DFT results

compound & symmetry & case & theory & cell volume per atom [Å³/atom] \\
\hline
LuCoPb & P63/mmc & - & GGA-PBEsol & 19.1 \\
TaFe6Zn & P4/mmm & - & PET-OMat-S (machine-learned potential) & 12.5 \\
W3Se4STe & Cm & at 4 GPa & optPBE-vdW & 20.4 \\
MgCd7SeTe7 & Pmm2 & - & SevenNet-0 (machine-learned potential) & 35.2 \\